compound & system & method & remark & result \\
\hline
H at the coincidence interface of Ru(0001) with TiN(001) & one solute atom per 1.01 nm², matched at 16:11 surface cells, rotated by 4.3°, TiN strained by 3.1% and -0.2% & r²SCAN & this method missed its lab check; an idealized interface, with no sites tried inside the TiN & change in ideal work of separation per segregant atom, Rice-Wang thermodynamic model, segregant on the TiN fracture surface (negative if embrittling) 0.07 eV; ΔW_sep (solute on the TiN fracture surface) 0.01 J/m^2 \\
hcp Ru (11-23)[1-100] symmetric tilt grain boundary containing Cu & 0.83 nm² per solute atom & RPBE & only its sign in r2SCAN was checked against measurements & solute-induced change in the work of separation per solute atom in the Rice-Wang model, lowest-energy site on either fracture surface (negative = embrittling) -0.80 eV \\